hexagonal Y6GaAs2 (space group P-62m), (10-10)-oriented surface, 13.6 Å thin film by DFT-r2SCAN -> work function 2.95 eV
tetragonal Sc2IrAl (space group P4/mmm) by DFT-r2SCAN -> lattice constant a 3.321 Å, lattice constant c 6.503 Å, density 7.156 g/cm³, mean distance to the nearest neighbour 2.829 Å, shortest distance between two atoms 2.800 Å
orthorhombic Be3ZnTe2S2 (space group Cmm2) by DFT-PBEsol -> density 4.445 g/cm³, mean distance to the nearest neighbour 2.249 Å, lattice constant a 7.574 Å, lattice constant b 7.613 Å, lattice constant c 5.336 Å, mean distance from Te to its 4 nearest neighbours 2.435 Å
hexagonal Hf3Co2Au3 (space group P-62m) by DFT-PBEsol (remark: without LO-TO splitting) -> top optical phonon 220 cm⁻¹
orthorhombic Sc4CuAg3O8 (space group Imm2) by DFT-r2SCAN -> hole mass (harmonic mean over directions) 1.717 m_e, energy of mixing from ScCuO2 and ScAgO2 in the P63/mmc structure 7.235 meV/atom
hexagonal In3Ga4Ge2 (space group P-62m), (10-10)-oriented surface, 18.8 Å thin film by optB88-vdW -> work function 4.01 eV
Sc6RuCo (space group I4/mmm), (100) surface, 6.7 Å film by DFT-r2SCAN (remark: doubtful) -> work function 3.48 eV
monoclinic Tl2SnF2Br3Cl (space group Cm) by DFT (LDA) -> mean electron mass 0.70 electron masses
Cu2CrSe4, sheet by DFT-PBEsol -> electron affinity 4.72 eV
hexagonal Co3Al (space group P-6m2), (11-20)-oriented surface, 3.8 Å thin film by DFT-PBEsol -> mean distance to the nearest neighbour 2.359 Å, distance between the film's outermost nuclei 2.904 Å, shortest distance between two atoms 2.277 Å
cubic Sr2HfAlO6 (space group Fm-3m), neutral vacancy on the Hf sublattice, 40-atom supercell, elemental reference states by vdW-DF (remark: doubtful: it includes the strain energy of another functional's geometry) -> defect formation energy 16.34 eV
Ag2ZnSnS4 (space group I-42m), Cd substituting for Ag, 1 in 8 by DFT-HSE06 -> theoretical widest gap near the Fermi level 1.047 eV, theoretical gap between filled and empty levels 0.000 eV
RuIr8, (110) film, ~12 Å slab cut parallel to {100} of the cubic parent structure, with Ni occupying the outermost Ir sites by DFT-r2SCAN -> density of states within about 0.2 eV of the Fermi level 1.138 states/eV per atom
trigonal ordered HfSSe0.75Te0.25 (space group P3m1), Cl at the S position (site 1 of 4), 1/12 substitution by rVV10 -> density of states within about 0.4 eV of the Fermi level 0.290 states/eV per atom
tetragonal W2Rh9Zn (space group P4/mmm) by r²SCAN-L (remark: doubtful: it includes the strain energy of another functional's geometry) -> energy of formation -0.23 eV per atom
rhombohedral Hf3Ti2C2N3 (space group R-3m), neutral Ti antisite on the Hf site (next to 6 N), 40-atom supercell, elemental reference states by PET-MAD-S 1.6 (machine-learned potential) -> defect formation energy -0.07 eV
MnFe3Ni4 (space group P2/m), neutral Mn vacancy, 32-atom cell by DFT-PBEsol -> mean outward shift of the defect site's first shell of neighbours -0.033 Å, largest shift of a host atom 0.199 Å
monoclinic Mg2SnZnO4 (space group Pm), neutral Sn antisite on the Mg site (site 1 of 2), 32-atom supercell, elemental reference states by MACE-MPA-0 (machine-learned potential) -> defect formation energy 3.14 eV
SnClBr (space group Pnma), neutral Cl interstitial, 24-atom cell by rVV10 (remark: doubtful) -> theoretical widest gap near the Fermi level 1.324 eV
hexagonal Sc4CuC2Sb (space group P-6m2), neutral vacancy on the C sublattice, 32-atom supercell, elemental reference states by DFT-r2SCAN -> defect formation energy 1.99 eV
orthorhombic Nb2VIr5 (space group Amm2) by DFT-r2SCAN -> bulk modulus 298 GPa
cubic potassium astatide (space group Fm-3m) by DFT-HSE06 -> energy of formation -1.72 eV per atom
orthorhombic Al2NP (space group Pmn21), neutral H interstitial, 32-atom supercell, elemental reference states by r²SCAN+rVV10 (remark: doubtful: it includes the strain energy of another functional's geometry) -> defect formation energy 0.50 eV
cubic Mg2ZrRh (space group F-43m) by DFT-HSE06 -> density of states within about 0.4 eV of the Fermi level 0.751 states/eV per atom